Calculated properties

Calculations on monoclinic Cu2GeS3 with HSE06 with spin-orbit coupling where it matters, at 300 K yield a valence-band DOS effective mass m_d* from HSE06 of 1.19 m_0.

With HSE06 with spin-orbit coupling where it matters, at 300 K, we obtain for stannite GaZn2CuS4 a valence-band DOS effective mass m_d* from HSE06 of 1.08 m_0.

Calculations on the gallium tin telluride Ga2SnTe in I-42d with HSE06 with spin-orbit coupling where it matters, at 300 K yield a valence-band DOS effective mass m_d* from HSE06 of 0.50 m_0.

Calculations on Cd2HgTeSe2 in Cmc2_1 with HSE06 with spin-orbit coupling where it matters, at 300 K yield a valence-band DOS effective mass m_d* from HSE06 of 0.68 m_0.

Calculations on half-Heusler ScAuSn in F-43m with HSE06 with spin-orbit coupling where it matters, at 300 K yield a valence-band DOS effective mass m_d* from HSE06 of 0.81 m_0.

With HSE06 with spin-orbit coupling where it matters, at 300 K, we obtain for CdAsP in Pna2_1 (carriers: holes) a valence-band DOS effective mass m_d* from HSE06 of 2.84 m_0.

Calculations on CdAg2GeS4 in I-4 with HSE06 with spin-orbit coupling where it matters, at 300 K yield a valence-band DOS effective mass m_d* from HSE06 of 3.59 m_0.

Calculations on kesterite Ag2ZnGeS4 in I-4 with HSE06 with spin-orbit coupling where it matters, at 300 K yield a valence-band DOS effective mass m_d* from HSE06 of 1.53 m_0.

Calculations on intermetallic BaCaSn in Pnma with HSE06 with spin-orbit coupling where it matters, at 300 K yield a valence-band DOS effective mass m_d* from HSE06 of 1.56 m_0.

Calculations on the magnesium zinc selenide MgZn3Se4 in I-42m with HSE06 with spin-orbit coupling where it matters, at 300 K yield a valence-band DOS effective mass m_d* from HSE06 of 1.19 m_0.

With HSE06 with spin-orbit coupling where it matters, at 300 K, we obtain for Zn2Ge2AsP3 in C2 a valence-band DOS effective mass m_d* from HSE06 of 0.43 m_0.

Calculations on the silver magnesium gallium selenide AgMgGaSe3 in Cm with HSE06 with spin-orbit coupling where it matters, at 300 K yield a valence-band DOS effective mass m_d* from HSE06 of 1.95 m_0.

With HSE06 with spin-orbit coupling where it matters, at 300 K, we obtain for the zinc beryllium telluride ZnBe2Te3 in Imm2 a valence-band DOS effective mass m_d* from HSE06 of 0.43 m_0.

Calculations on stannite Cu2CdSiTe4 in I-42m with HSE06 with spin-orbit coupling where it matters, at 300 K yield a valence-band DOS effective mass m_d* from HSE06 of 0.66 m_0.

Calculations on Cd2MgSe2S in Cmc2_1 with HSE06 with spin-orbit coupling where it matters, at 300 K yield a valence-band DOS effective mass m_d* from HSE06 of 1.21 m_0.

With HSE06 with spin-orbit coupling where it matters, at 300 K, we obtain for the cadmium beryllium sulfide Cd3BeS4 in I-42m a valence-band DOS effective mass m_d* from HSE06 of 1.01 m_0.